DFT results

| Compound | Symmetry | Case | Method | Remark | Computed band gap [eV] | measured |
|---|---|---|---|---|---|---|
| Ag$_{2}$SiTe$_{3}$ | Cm | +2.25% shear strain between [100] and [010] | r2SCAN | - | 0.00 | - |
| Ga4Al3N3Sb4 | R3m | - | SCAN+rVV10 | - | 0.00 | - |
| MgCdTe2 | Cm | - | r2SCAN0 | - | 3.24 | - |
| BaGa2Te4 | Cccm | on the lattice of SrGa2Te4 | HSE06@PBE | - | 1.10 | - |
| In$_{3}$GaPAs$_{3}$ | P3m1 | +0.75% biaxial strain in the (0001) plane | PBEsol+D3(BJ) | - | 0.00 | - |
| rock salt YbAs | - | - | PBEsol+SOC | 4f levels left out | 0.00 | band gap = 0 eV (a metal, no gap) |
| S | P2$_{1}$/c | -3.6% biaxial strain in the (100) plane | HSE03 | - | 2.99 | unstrained S (Fddd): band gap = 2.5 eV |
| Rh$_{4}$AuMg$_{3}$ | P4/mmm | - | PBEsol+DMFT | - | 0.00 | - |
| AgAlGeO4 | I-4 | -2.4% biaxial strain in the (001) plane | SCAN | - | 1.04 | - |
| TaMoIrRh | Pmmm | - | HSE06 | - | 0.00 | - |
| SOBr2 | P21/m | - | v2-sregTM | - | 2.51 | - |
| CuV$_{2}$O$_{6}$ | P$\bar{1}$ | -2.4% biaxial strain in the (001) plane | HSE06 | - | 3.46 | - |
| Ge$_{2}$Si$_{3}$ | Imma | +2% biaxial strain in the (010) plane, other dimensions held | HSE06 | - | 0.99 | - |
| YTiPt$_{6}$ | P4/mmm | +1.12% shear strain between [110] and [001] | HSE06 | - | 0.00 | - |
| AgVO3 | C2/m | on the lattice of AgTaO3 | r2SCAN | - | 1.56 | - |
| SrCaO$_{2}$ | R$\bar{3}$m | - | LDA | - | 3.29 | - |